DFT results

TiMo5Ir2 [P-4m2, tetragonal], neutral Ti vacancy (V_Ti), 32-atom supercell; DFT (PBEsol); density of states within about 0.4 eV of the Fermi level: 0.963 states/eV per atom
Ca3Pt2Rh2Ge4 [C2/m, monoclinic]; DFT (PBEsol); density of states within about 0.4 eV of the Fermi level: 0.409 states/eV per atom
Be2HgZnTe4 [P3m1, trigonal], (11-20) facet, 10.4 Å thick layer; vdW-DF3-opt1; calculated band gap: 1.35 eV
SrZrPd2 [P4/mmm, tetragonal], neutral Sr vacancy (V_Sr), pure-element reservoirs, 32-atom supercell; SevenNet-l3i5 (machine-learned potential); formation energy: 0.48 eV